compound & symmetry & functional & result \\
\hline
Cu2Pt(NH3)2(CN)6 & P-3m1, #164 & r2SCAN+rVV10 & CBM effective mass 6.80 m_e \\
C1 Fe2 Mn1 Sn1 & C2/m, #12 & DFT-r2SCAN & DOS at the Fermi level 0.29 per eV per atom \\